Simulation summary

(101)-oriented alpha-cristobalite SiO2 with 4.9 Q3 Si-OH surface sites per nm², band of the C-C stretch of CH bonded to two C and Ru (the lower in wavenumber of 2 such; one mode per cell) at the reacting site before the step O-Ru(C5H5)* + HCOOH → O-Ru(O2CH)* + CpH (earlier: RuCp2 binds at O-H and loses Cp as CpH), slab model with a cell area of 1.6 nm² / DFT (PBEsol) (remark: not checked against measurements; rough, from few k-points) / I_IR per cell (in-plane, x + y) 1.6 km/mol
β-Si3N4(0001) with 6.0 OH/nm² and 6.0 NH/nm², band of the O-H stretch of hydrogen-bonded OH bonded to Si (4 modes per cell) at the reacting site before the step O-H* + Hf(NMe2)4 → O-Hf(NMe2)3* + HNMe2, slab model with a cell area of 1.5 nm² / rev-vdW-DF2 (remark: not checked against measurements) / I_IR per cell (E ⊥ surface) 23 km/mol
hydrogen-terminated silicon (100)-(2×1) with one hydrogen atom at each end of every dimer, band of the symmetric C-H stretch of CH3 bonded to C (one mode per cell) at the reacting site after the step Si-H* + Ru(EtCp)(dmpd) → Si-Ru(EtCp)* + Hdmpd (dmpd = 2,4-dimethylpentadienyl), slab model with a cell area of 1.2 nm² / rev-vdW-DF2 (remark: not checked against measurements; the product may have lower forms) / I_IR per cell (E ⊥ surface) 1.6 km/mol